| formula | symmetry | system | theory | remark | result |
|---|---|---|---|---|---|
| gaseous Ru(vtms)(CO)3⁺ | - | doublet, cation of: tricarbonyl(vinyltrimethylsilane)ruthenium | ωB97X-D3(BJ) | - | energy of zero-point vibrations 4.950 eV |
| c-BN | - | complex formed by Mg incorporated on the B sublattice and a B vacancy, charge -1, spin 1/2, about C1 symmetry, nucleus: N with 3 B at 1.51 to 1.53 Å, with the most spin | hybrid DFT (HSE06) | the ground state is unsure | net p-electron spin within the atom's projector augmented-wave sphere 0.436 electrons |
| initially clean W(110) with 4.7 F atoms added per nm² | - | recoil ejection of WF from the surface, whole WF group kicked away from the surface along its normal, ligands shared with neighbours included, 10 W-W, 1 W-F and 1 F-W surface bonds, W 1.52 Å below the topmost atom, 0.85 nm² slab cell at 0 K, single trajectory, 11.75 eV recoil | r2SCAN molecular dynamics | - | sum of the sphere-projected local magnetic moments on the WF at 175.04 fs 3.69 μ_B; sum of the sphere-projected local magnetic moments on the WF at 233.88 fs 3.88 μ_B |
| reaction Ti(N(CH3)2)3Cp(g) + 33/8 SiH2Cl2(g) → TiSi(s) + 2 SiHCl3(g) + 3 CH3NCH2(g) + 9/8 SiCl2(g) + 5/2 C2H4(g) + 17/8 H2(g) | - | - | optB88-vdW//rev-vdW-DF2 | this method missed its lab check, putting depositions too far uphill | ZPE-uncorrected reaction energy (electronic energies only) 5.81 eV; ΔG_rxn (200 °C, each gas at 1 bar) 1.47 eV; ΔG_rxn (300 °C, each gas at 1 bar) 0.64 eV; ΔG_rxn (400 °C, each gas at 1 bar) -0.18 eV |
| bare Ag(111) | - | ordered monolayer of C6H6O (R-OH → RO* + ½ H2, R = phenyl) | BEEF-vdW on rev-vdW-DF2 geometries | this kind of calculation missed its lab check | packing density with the lowest energy per molecule among 3.47, 3.97 and 4.63 4.63 molecules/nm² |
| 4H-CSi | P63mc | complex formed by N incorporated on the C sublattice and O incorporated on the C sublattice, both defect sites at hexagonal (h) C positions, net magnetization 1 μB in charge state +2 and 0 μB in charge state +1, with charge state +1 in a metastable structure | HISS | the pair isn't bound at some charges | mass-weighted atomic displacement between the relaxed +2 and +1 charge states 2.34 amu^½ Å; ΔR_max between charge states +2 and +1 0.26 Å |
| the reaction SiHCl3* → SiCl3* + H* on Ru/Si-terminated CsCl-type RuSi(110) precovered with 7.2 Cl per nm² | - | 0.97 nm² cell | harmonic transition-state theory on RPBE//rev-vdW-DF2 | the layer rearranges into a higher form than its reference, and a lower one may exist; a lower path may have been missed; DFT didn't follow the whole path; may be too fast, as any rise to the separated fragments isn't counted | log₁₀ of the reaction probability per gas-surface collision at 300 °C, without blocking by the layer -25.0 |
| bare rutile TiO2(110) | - | ordered monolayer of the carboxylic acid C12H22O2 (R-COOH → RCOO* + H*, R = undec-10-enyl, H* on a surface anion) | optB88-vdW on rev-vdW-DF2 geometries | not checked against measurements; sensitive to the slab's thickness; a small difference, which magnifies errors; at one density or more, protons moved, so the layer isn't quite the equation's product | differential reaction energy per molecule from 2.61 to 3.49 molecules/nm² (negative = favorable) -2.7 eV |